- half-Heusler PtHfGe, +1.2% [001] uniaxial strain: optB88-vdW strain energy per atom 1.058 meV per atom, uniaxial normal stress (compression negative) 1.432 GPa
- BiAuSr2O6 [No. 12], +0.8% (010) biaxial strain: DFT-PBEsol strain energy per atom 0.854 meV per atom, average in-plane stress (tensile positive) 1.134 GPa
- HgSr2O2Cl2 [No. 12], ε_biax = +1% in the (001) plane, all other strains zero: DFT-PBEsol strain energy per atom 1.089 meV per atom, average in-plane stress (tensile positive) 0.784 GPa
- Pt5Au [P4/mmm], +2.4% biaxial strain in the (001) plane: DFT-PBEsol (remark: doubtful) strain energy per atom 8.242 meV per atom
- SrCO3 [R3m], -0.75% uniaxial strain along [0001]: DFT-r2SCAN strain energy per atom 0.199 meV per atom, uniaxial normal stress (compression negative) -0.322 GPa
- CuAuRb2Se2 [No. 12], +2% [100] uniaxial strain: DFT-r2SCAN strain energy per atom 1.172 meV per atom, uniaxial normal stress (compression negative) 0.540 GPa
- NbBiBa2O6 [No. 148], +1% (0001) biaxial strain: MS1 strain energy per atom 1.947 meV per atom, average in-plane stress (tensile positive) 2.214 GPa
- Ga2AgLiS4 [No. 121], -1.2% (001) biaxial strain: DFT-PBEsol strain energy per atom 1.641 meV per atom, average in-plane stress (tensile positive) -1.052 GPa
- BaNiF6 [R-3m], +1% uniaxial strain along [1-100]: vdW-DF3-opt2 strain energy per atom 0.305 meV per atom, uniaxial normal stress (compression negative) 0.696 GPa
- LiNbO2 [P63/mmc], +3% uniaxial strain along [11-20], other dimensions held: PET-MAD-S 1.6+D3(BJ) (machine-learned potential) strain energy per atom 9.422 meV per atom, uniaxial normal stress (compression negative) 10.41 GPa
- Al2Ga2BAs5 [No. 160], +1% (10-10) biaxial strain: DFT-r2SCAN strain energy per atom 2.227 meV per atom, average in-plane stress (tensile positive) 1.673 GPa
- AlIn2N3 [No. 119], +1.5% (001) biaxial strain: DFT-r2SCAN strain energy per atom 3.196 meV per atom, average in-plane stress (tensile positive) 2.556 GPa
- CdHfO3 [R-3], +1.6% biaxial strain in the (10-10) plane: PET-OMAD-S (machine-learned potential) strain energy per atom 3.807 meV per atom, average in-plane stress (tensile positive) 2.919 GPa
- RhNbGe [No. 216], +1.5% [110] uniaxial strain, lateral dimensions fixed: MACE-MPA-0 (machine-learned potential) strain energy per atom 3.594 meV per atom, uniaxial normal stress (compression negative) 4.181 GPa
- Si3GeSn2 [P3m1], -0.75% biaxial strain in the (0001) plane: MACE-MPA-0 (machine-learned potential) strain energy per atom 1.062 meV per atom, average in-plane stress (tensile positive) -0.892 GPa
- ZnCd2BeTe4 [No. 160], +3% (0001) biaxial strain: PET-OMAD-S (machine-learned potential) strain energy per atom 12.11 meV per atom, average in-plane stress (tensile positive) 2.155 GPa
- Al3InPSb3 [No. 160], -3% [11-20] uniaxial strain, lateral dimensions fixed: DFT-r2SCAN strain energy per atom 9.000 meV per atom, uniaxial normal stress (compression negative) -3.458 GPa
- rock-salt MgSe [Fm-3m], -4.5% uniaxial strain along [111], other dimensions held: DFT-r2SCAN strain energy per atom 17.77 meV per atom, uniaxial normal stress (compression negative) -6.331 GPa
- GaInKNaF6 [No. 216], [001]–[110] shear strain: +1.5%: DFT-PBEsol strain energy per atom 0.109 meV per atom, shear stress 0.165 GPa
- NaCsSeF6 [No. 149], +1% (0001) biaxial strain: DFT (LDA) strain energy per atom 0.467 meV per atom, average in-plane stress (tensile positive) 0.396 GPa
- ZrRuTe [F-43m], +1.6% uniaxial strain along [111]: DFT-r2SCAN strain energy per atom 2.627 meV per atom, uniaxial normal stress (compression negative) 2.582 GPa
- Zn3CdSe3Te [No. 156], +1.5% [11-20] uniaxial strain: DFT-r2SCAN strain energy per atom 1.081 meV per atom, uniaxial normal stress (compression negative) 0.895 GPa
- Nb10CoRh [C2/m], +3% biaxial strain in the (100) plane: PET-OMat-S (machine-learned potential) strain energy per atom 21.18 meV per atom, average in-plane stress (tensile positive) 6.294 GPa
- In2ScGaN4 [No. 8], -2% (100) biaxial strain: DFT-r2SCAN strain energy per atom 13.53 meV per atom, average in-plane stress (tensile positive) -9.714 GPa
- Ga3InP3Sb [No. 156], ε_biax = +1.6% in the (11-20) plane, all other strains zero: DFT (LDA) strain energy per atom 6.178 meV per atom, average in-plane stress (tensile positive) 2.633 GPa
- Sn2PtCdO6 [No. 65], -1.5% [001] uniaxial strain: MACE-MPA-0 (machine-learned potential) strain energy per atom 1.658 meV per atom, uniaxial normal stress (compression negative) -2.722 GPa
- Sn3Pb3SeS5 [No. 8], +0.75% (100) biaxial strain: MACE-MPA-0 (machine-learned potential) strain energy per atom 0.342 meV per atom, average in-plane stress (tensile positive) 0.254 GPa
- MgCN2 [R-3m], +2% biaxial strain in the (11-20) plane: optB86b-vdW strain energy per atom 7.543 meV per atom, average in-plane stress (tensile positive) 5.568 GPa
- GaAl3P2As2 [No. 38], -1.6% [100] uniaxial strain: DFT-PBEsol strain energy per atom 2.074 meV per atom, uniaxial normal stress (compression negative) -1.940 GPa
- cubic CdSe [No. 216], +3% [110] uniaxial strain: optB86b-vdW strain energy per atom 3.044 meV per atom, uniaxial normal stress (compression negative) 1.122 GPa
- Sc2O2S [P-3m1], +3% biaxial strain in the (0001) plane: MACE-MPA-0+D3(BJ) (machine-learned potential) strain energy per atom 19.28 meV per atom, average in-plane stress (tensile positive) 7.423 GPa
- K2NiF4-type Ca2SiO4 [No. 139], [001]–[100] shear strain: +3%: DFT-PBEsol strain energy per atom 3.122 meV per atom, shear stress 3.167 GPa